DFT results

Q: What does GFN1-xTB (tight binding) give for rhombohedral C (No. 166) (+1% strain along the [112̄0] axis, no transverse cell relaxation)?
A: The E_strained − E_unstrained is 3.062 meV atom⁻¹ and the uniaxial stress (+ tensile, − compressive) is 11.27 GPa.

Task: estimate the r2SCAN+rVV10 result for orthorhombic KLaHf₂O₆ (No. 38).
Answer: calculated VBM–CBM gap 4.08 eV